Calculated properties

We ran HSE06 hybrid DFT on the (100) surface of In2Ga2AlAs5 [I-4m2] (6.2 Å film) and found that its surface energy γ is 0.68 J/m^2.
We ran BEEF-vdW on Cu2HgGeS3Te (010) [Cm] (4.0 Å thick layer) (remark: doubtful: it includes the strain energy of another functional's geometry) and found that its surface energy γ is 0.33 J/m^2.
We ran MACE-MPA-0 (machine-learned potential) on WCo3 (100) [I4/mmm] (5.3 Å thick layer) and found that its surface energy γ is 3.01 J/m^2.
We ran HSE06 hybrid DFT on GaB2P2Sb (11-20) [P3m1] (5.4 Å thick layer) (remark: doubtful: it includes the strain energy of another functional's geometry) and found that its surface energy γ is 0.99 J/m^2.
When CaCu2Ge (10-10) [P6_3/mmc] (10.7 Å thick layer) is calculated with HSE06 hybrid DFT (remark: doubtful: it includes the strain energy of another functional's geometry), the surface energy γ is 1.20 J/m^2.
When Be2Zn3SSe4 (100) [I-4m2] (7.6 Å thick layer) is calculated with HISS (remark: doubtful: it includes the strain energy of another functional's geometry), the surface energy γ is 0.41 J/m^2.
When the (100) surface of Mg2Cd3S5 [I-4m2] (6.1 Å film) is calculated with PET-OMat-S (machine-learned potential), the surface energy γ is 0.46 J/m^2.
When orthorhombic CoSe2 (010) (17.2 Å thick layer) is calculated with DFT (PBEsol), the surface energy γ is 0.52 J/m^2.
When V2Ru (001) [Cmcm] (6.3 Å thick layer) is calculated with DFT (PBEsol), the surface energy γ is 3.05 J/m^2.
When TaPd2Cu (110) [P4/mmm] (6.0 Å thick layer) is calculated with DFT (PBEsol), the surface energy γ is 2.16 J/m^2.
We ran DFT (PBEsol) on the (100) surface of AgSbS2 [Pnma] (9.3 Å film) and found that its surface energy γ is 0.35 J/m^2.
We ran r²SCAN+SOC on the (100) surface of Ag4Al5 [P-1] (16.1 Å film) (remark: doubtful: it includes the strain energy of another functional's geometry) and found that its surface energy γ is 1.00 J/m^2.
When MgTiIrAl (110) [F-43m] (4.4 Å thick layer) is calculated with r2SCAN meta-GGA, the surface energy γ is 1.68 J/m^2.
We ran DFT (PBEsol) on the (110) surface of Ti3Co5Al2 [P4/mmm] (4.1 Å film) and found that its surface energy γ is 2.07 J/m^2.
We ran DFT (PBEsol) on Au8Ag3In2 (110) [Cmmm] (7.0 Å thick layer) and found that its surface energy γ is 0.90 J/m^2.
When the (110) surface of YSc2Cu [Cmcm] (12.7 Å film) is calculated with PET-OMAD-S (machine-learned potential), the surface energy γ is 1.33 J/m^2.
We ran DFT (PBEsol) on Ti2Sn (001) [Cmcm] (11.1 Å thick layer) and found that its surface energy γ is 1.78 J/m^2.
When La2PdAgGe2 (11-20) [P-6m2] (4.4 Å thick layer) is calculated with r2SCAN meta-GGA, the surface energy γ is 1.15 J/m^2.
When Tl2ReCl2Br4 (110) [C2/m] (11.5 Å thick layer) is calculated with DFT (PBEsol) (remark: not the ground state), the surface energy γ is 0.05 J/m^2.
We ran PET-MAD-S 1.6 (machine-learned potential) on the (100) surface of Zn3SSe2 [I-4m2] (5.9 Å film) and found that its surface energy γ is 0.50 J/m^2.
When the (100) surface of KLi2Sb [Pmmn] (14.2 Å film) is calculated with DFT (PBEsol), the surface energy γ is 0.53 J/m^2.
We ran SevenNet-0 (machine-learned potential) on Cs2PdTeO6 (11-20) [P-3m1] (9.6 Å thick layer) and found that its surface energy γ is 0.18 J/m^2.
We ran N12 on CsSnBi (10-10) [P6_3mc] (11.9 Å thick layer) (remark: doubtful: it includes the strain energy of another functional's geometry) and found that its surface energy γ is 0.32 J/m^2.
We ran MACE-MPA-0 (machine-learned potential) on Cs2TcBr6 (110) [Fm-3m] (11.1 Å thick layer) and found that its surface energy γ is 0.07 J/m^2.